{"compound": "double perovskite Sr2MgReO6", "method": "DFT (r2SCAN)", "mean Bader charge (Sr) [e]": 1.64, "mean Bader charge (Mg) [e]": 1.76, "mean Bader charge (Re) [e]": 2.82, "mean Bader charge (O) [e]": -1.31}
{"compound": "Sb2S3", "space_group": "C2/m", "method": "r²SCAN+rVV10", "mean Bader charge (Sb) [e]": 1.26, "mean Bader charge (S) [e]": -0.84}
{"compound": "Li6HfZr2N6", "space_group": "P-31m", "method": "DFT (r2SCAN)", "mean Bader charge (Li) [e]": 0.85, "mean Bader charge (Hf) [e]": 2.35, "mean Bader charge (Zr) [e]": 2.31, "mean Bader charge (N) [e]": -2.01}
{"compound": "C7H11ClN2O2S", "space_group": "P-1", "method": "r²SCAN+rVV10", "mean Bader charge (C) [e]": 0.58, "mean Bader charge (H) [e]": 0.13, "mean Bader charge (O) [e]": -1.16, "mean Bader charge (N) [e]": -1.33, "mean Bader charge (S) [e]": 0.26, "mean Bader charge (Cl) [e]": -0.76}
{"compound": "La2W3Si4", "space_group": "P21/c", "method": "DFT (r2SCAN)", "mean Bader charge (La) [e]": 1.28, "mean Bader charge (W) [e]": 0.18, "mean Bader charge (Si) [e]": -0.77}
{"compound": "Rb2TlVCl6", "space_group": "P21/m", "method": "r²SCAN+U+rVV10", "mean Bader charge (Rb) [e]": 0.88, "mean Bader charge (Tl) [e]": 0.75, "mean Bader charge (V) [e]": 1.79, "mean Bader charge (Cl) [e]": -0.72}
{"compound": "C9H10ClNO2", "space_group": "P-1", "method": "r²SCAN+rVV10", "mean Bader charge (C) [e]": 0.17, "mean Bader charge (H) [e]": 0.30, "mean Bader charge (O) [e]": -1.24, "mean Bader charge (N) [e]": -1.35, "mean Bader charge (Cl) [e]": -0.76}
{"compound": "La3RhSn2", "space_group": "Pnma", "method": "DFT (r2SCAN)", "mean Bader charge (La) [e]": 1.36, "mean Bader charge (Rh) [e]": -1.29, "mean Bader charge (Sn) [e]": -1.39}
{"compound": "Ba3Sr6Mg", "space_group": "P21/m", "method": "DFT (r2SCAN)", "mean Bader charge (Ba) [e]": 0.36, "mean Bader charge (Sr) [e]": 0.22, "mean Bader charge (Mg) [e]": -2.01}
{"compound": "ordered Cs1.5K0.5ZnBr4", "space_group": "P-3m1", "method": "r²SCAN+rVV10", "mean Bader charge (Cs) [e]": 0.87, "mean Bader charge (K) [e]": 0.82, "mean Bader charge (Zn) [e]": 1.03, "mean Bader charge (Br) [e]": -0.69}
{"compound": "In2Ga3Sn", "space_group": "C2/c", "method": "DFT (r2SCAN)", "mean Bader charge (In) [e]": 0.17, "mean Bader charge (Ga) [e]": -0.12, "mean Bader charge (Sn) [e]": 0.01}
{"compound": "KBaCrS4", "space_group": "P21/m", "method": "r²SCAN+rVV10", "mean Bader charge (K) [e]": 0.85, "mean Bader charge (Ba) [e]": 1.48, "mean Bader charge (Cr) [e]": 1.34, "mean Bader charge (S) [e]": -0.92}
{"compound": "Cs2HgU3S8", "space_group": "Cm", "method": "r²SCAN+rVV10", "mean Bader charge (Cs) [e]": 0.83, "mean Bader charge (Hg) [e]": -0.02, "mean Bader charge (U) [e]": 2.16, "mean Bader charge (S) [e]": -1.01}
{"compound": "CaPdCu4", "space_group": "P-6m2", "method": "DFT (r2SCAN)", "mean Bader charge (Ca) [e]": 1.41, "mean Bader charge (Pd) [e]": -0.72, "mean Bader charge (Cu) [e]": -0.17}
{"compound": "Ti2O(PO4)2", "space_group": "C2/m", "method": "DFT (r2SCAN)", "mean Bader charge (Ti) [e]": 2.43, "mean Bader charge (P) [e]": 3.91, "mean Bader charge (O) [e]": -1.41}
{"compound": "BaLaRh2In4", "space_group": "Amm2", "method": "DFT (r2SCAN)", "mean Bader charge (Ba) [e]": 1.11, "mean Bader charge (La) [e]": 1.39, "mean Bader charge (Rh) [e]": -1.12, "mean Bader charge (In) [e]": -0.07}
{"compound": "YScTeS", "space_group": "R3m", "method": "DFT (r2SCAN)", "mean Bader charge (Y) [e]": 1.69, "mean Bader charge (Sc) [e]": 1.51, "mean Bader charge (Te) [e]": -1.36, "mean Bader charge (S) [e]": -1.84}
{"compound": "Y4CuO7", "space_group": "C2/m", "method": "DFT (r2SCAN)", "mean Bader charge (Y) [e]": 2.21, "mean Bader charge (Cu) [e]": 1.00, "mean Bader charge (O) [e]": -1.40}
{"compound": "LaPdCu4", "space_group": "P-6m2", "method": "DFT (r2SCAN)", "mean Bader charge (La) [e]": 1.52, "mean Bader charge (Pd) [e]": -0.72, "mean Bader charge (Cu) [e]": -0.20}
{"compound": "SrPdAl2", "space_group": "Cmcm", "method": "DFT (r2SCAN)", "mean Bader charge (Sr) [e]": 1.34, "mean Bader charge (Pd) [e]": -3.03, "mean Bader charge (Al) [e]": 0.84}
{"compound": "Ba2ZnV2O8", "space_group": "P21/c", "method": "DFT (r2SCAN)", "mean Bader charge (Ba) [e]": 1.66, "mean Bader charge (Zn) [e]": 1.33, "mean Bader charge (V) [e]": 2.23, "mean Bader charge (O) [e]": -1.14}
{"compound": "PbCrF4", "space_group": "I4/mcm", "method": "r²SCAN+U", "mean Bader charge (Pb) [e]": 1.65, "mean Bader charge (Cr) [e]": 1.57, "mean Bader charge (F) [e]": -0.80}
{"compound": "La8RuIr5", "space_group": "I-4", "method": "DFT (r2SCAN)", "mean Bader charge (La) [e]": 1.31, "mean Bader charge (Ru) [e]": -1.63, "mean Bader charge (Ir) [e]": -1.78}
{"compound": "BaAg6Au6", "space_group": "Immm", "method": "DFT (r2SCAN)", "mean Bader charge (Ba) [e]": 1.39, "mean Bader charge (Ag) [e]": 0.10, "mean Bader charge (Au) [e]": -0.33}